1. Pd2Au2Ag3 (C2/m), (001) surface, 12.5 Å film: HISS calculated bandgap 0.00 eV
2. orthorhombic La5FeAg2(010) surface (Pbam), t_film = 6.1 Å: HSE06 hybrid DFT (remark: doubtful: it includes the strain energy of another functional's geometry) surface formation energy 0.65 J/m²
3. Ti3ZnN (P63/mmc): DFT (PBEsol) volume per atom 13.3 Å³ per atom
4. CaRuFeSi2 (I-4m2): r2SCAN meta-GGA cell length a 4.070 Å, cell parameter along the c axis 9.701 Å
5. Mn6FeCo5 (Immm): PET-OMat-S (machine-learned potential) volume per atom 11.5 Å³ per atom
6. monoclinic Ga5BAs6 (Pm): DFT-LDA volume per atom 20.7 Å³ per atom
7. cubic Ba2MgSbO6 (Fm-3m), neutral N at an interstitial site (N_i), 30 atoms per supercell: mBEEF density of states within about 0.4 eV of the Fermi energy 0.108 states/eV per atom
8. cobaltite (CoAsS), Ge substituting for As (Ge_As), site fraction 1/8: HSE06 hybrid DFT calculated widest DOS gap near the Fermi level EF 1.433 eV, calculated energy gap between occupied and unoccupied states 0.000 eV [measured: undoped CoAsS (cobaltite, Pca21): band gap = 0.6 eV (298 K)]
9. cubic LiScPdGe (F-43m): DFT (PBEsol) volume per atom 15.0 Å³ per atom
10. tetragonal YPt2GaSi (P4/nmm): r2SCAN meta-GGA formation energy -1.16 eV atom⁻¹
11. CaZnGa3 (I4mm), (100) surface, 4.1 Å film: r2SCAN meta-GGA calculated bandgap 0.00 eV
12. trigonal Ba3ScTi2O9 (P-3m1), Zr substituting for Ti (Zr_Ti), site fraction 1/4: r2SCAN meta-GGA ΔE_sub -0.74 eV
13. FeAsTe (P21/c): DFT (PBEsol) formation energy -0.35 eV atom⁻¹
14. Nb2IrRh (P4/mmm), Ta substituting for Nb, 1 in 16: BEEF-vdW density of states within about 0.4 eV of the Fermi energy 0.859 states/eV per atom
15. Ca2Pt3AlGe4 (P-4m2), neutral Ca interstitial, 30-atom cell, from the pure elements: r2SCAN+SOC (remark: doubtful: it includes the strain energy of another functional's geometry) defect formation energy 2.48 eV
16. orthorhombic IrCuAl2 (Cmme), neutral Cu-on-Al antisite (Cu_Al) (14-fold site), 32 atoms per supercell: r2SCAN meta-GGA average displacement of first-nearest-neighbor atoms away from the defect site -0.007 Å, max. displacement of host atoms 0.073 Å